We ran LAK on r²SCAN geometries on the nearest metal to an H on metal at an O vacancy holding two H (charge 0) in amorphous multicomponent oxide with In, Ga and Zn cations in a mole ratio of 1:3:6 (remark: such values missed their lab check; a learned potential made the glass) and found that its size of the quadrupole coupling C_Q of ⁶⁷Zn (mean over 7 sites where that is Zn) is 30.6 MHz, its size of the quadrupole coupling C_Q of ⁶⁷Zn (lowest of 7 sites where that is Zn) is 13.6 MHz, its size of the quadrupole coupling C_Q of ⁶⁷Zn (highest of 7 sites where that is Zn) is 45.8 MHz and its scatter (1σ) of the size of the quadrupole coupling C_Q of ⁶⁷Zn (over 7 sites where that is Zn) is 11.3 MHz.